DFT results

An F atom (bonded to Ir of the surface) of reacted SF4 (split into F3S (on Ir) and F (on Ir)) on Ir(111) (clean surface) (adsorbate coverage of 0.98 per nm²) was studied in r²SCAN+rVV10 (remark: other products may be lower), where its fluorine–iridium bond distance to the surface equals 1.94 Å and its height h above the top non-H atom of the adsorbate-free slab equals 2.0 Å.